Calculated properties

[r²SCAN] Zr2TaC3 (Immm): theoretical density = 8.97 g/cm3, E_hull (compound itself excluded from the hull) = 10 meV atom⁻¹, cohesive energy of the solid = 7.96 eV per atom, density of states at the Fermi energy = 0.22 per eV per atom
[r²SCAN] BaMg5As4 (P-3m1): theoretical density = 3.86 g/cm3, E_hull (compound itself excluded from the hull) = 27 meV atom⁻¹, cohesive energy of the solid = 3.15 eV per atom
[r2SCAN+rVV10] Mn2Pd5Sn (Pbam): theoretical density = 10.28 g/cm3, E_hull (compound itself excluded from the hull) = 6 meV atom⁻¹, cohesive energy of the solid = 4.61 eV per atom, density of states at the Fermi energy = 0.21 per eV per atom
[r²SCAN] KGdS2 (R-3m): theoretical density = 4.08 g/cm3, E_hull (compound itself excluded from the hull) = -201 meV atom⁻¹, cohesive energy of the solid = 4.84 eV per atom